With HSE06, we obtain for an O vacancy near the interface of orthorhombic HfO2(100) on amorphous Al2O3 (5.9 Å into the orthorhombic HfO2 from interface 1, at a site bonded to 3 Hf) (remark: one site in one model; the defect moves or rebonds away from this site; this method missed its lab check) a Fermi energy, from the orthorhombic HfO2 VBM, at which charge states +2 and 0 are equally stable of 4.70 eV, an ε(+2/0) below the CBM of orthorhombic HfO2 of 1.33 eV, a trap energy ET − EV for the +2/0 transition, with respect to the a-Al2O3 valence band of 4.43 eV and an EC − Et (+2/0, a-Al2O3) of 1.01 eV.

Calculations on the complex formed by interstitial hydrogen and a magnesium atom occupying a titanium lattice site in anatase titanium dioxide (I4_1/amd) (charge 0, spin 1/2, about Cs symmetry, nucleus: O with 3 Ti at 1.93 to 1.99 Å, 2.71 Å from the atom with the most spin, mean of 2 alike) with r²SCAN on HSE06 geometries (remark: this charge is never the stable one) yield a quadrupolar coupling constant χ of oxygen-17 of -1.02 MHz and a Voronoi spin population of the atom of 0.046 electrons.

Calculations on the recoil ejection of O from the surface of rearranged bare m-HfO2 (001) (O sitting 1.59 Å below the top atom, 3-fold coordinated to substrate Hf, kicked straight out along the normal, lateral cell area 1.06 nm², 0 K) with PBEsol on r²SCAN geometries (remark: not checked against measurements) yield an E_removal (neutral O to infinite separation, unrelaxed) of 10.10 eV.

Calculations on an Pd-atom interstitial in amorphous SiCN:H film material with hydrogen concentration of 39 at.% (charge state q = 0, lowest-energy site per supercell, averaged over supercells) with r²SCAN (remark: the glass is a bond-switching model) yield a Bader effective charge of Pd, positive for electron loss of -0.38 e and a total magnetization of 0.0 μB.